When BaPdSnS4 in I4/mcm is calculated with DFT-r2SCAN, the bulk modulus B is 32 GPa.